First-principles data

1. rearranged form of bare β-Si3N4(0001), one impact of a neutral 5 eV O atom, incident along the normal, on a line that passes 1.78 Å from N 0.8 Å below the top and 0.46 Å from Si 1.9 Å below the top, slab at 0 K, at the moment of the greatest force on the projectile: r²SCAN molecular dynamics (remark: one trajectory, not a mean) force on the bombarding species 28.4 eV/Å, nearest-neighbour projectile–Si separation d_NN 1.33 angstrom, projectile depth below the topmost host atom (negative if above) 0.60 angstrom
2. pristine W(110), one impact of a neutral 50 eV Ar atom, incident at 55° from the normal, on a line that passes 1.26 Å from W at the top and 1.01 Å from W at the top, slab at 0 K, at the moment of the greatest force on the projectile: r²SCAN molecular dynamics (remark: one trajectory, not a mean) force on the bombarding species 59.9 eV/Å, nearest-neighbour projectile–W separation d_NN 1.58 angstrom, projectile depth below the topmost host atom (negative if above) -1.30 angstrom, kinetic energy E_kin of the bombarding particle 26.65 eV
3. bare amorphous InGaZnO₄, one impact of a neutral 15 eV Ar atom, incident along the normal, aimed at a point 0.1 Å from the highest In atom, on a line that passes 1.69 Å from O at the top and 0.10 Å from In 1.2 Å below the top, slab at 0 K, at the moment of the greatest force on the projectile: r²SCAN molecular dynamics (remark: one trajectory, not a mean; a learned potential made the glass) force on the bombarding species 36.3 eV/Å, nearest-neighbour projectile–In separation d_NN 1.73 angstrom, projectile depth below the topmost host atom (negative if above) -0.47 angstrom, kinetic energy E_kin of the bombarding particle 1.88 eV
4. pristine Mo(110), one impact of a neutral 25 eV Kr atom, incident along the normal, aimed at a point 0.1 Å from the highest Mo atom, on a line that passes 0.10 Å from Mo at the top and 1.47 Å from Mo 2.1 Å below the top, slab at 0 K, at the moment of the greatest force on the projectile: r²SCAN molecular dynamics (remark: one trajectory, not a mean) force on the bombarding species 52.4 eV/Å, nearest-neighbour projectile–Mo separation d_NN 1.69 angstrom, projectile depth below the topmost host atom (negative if above) -1.52 angstrom, kinetic energy E_kin of the bombarding particle 3.68 eV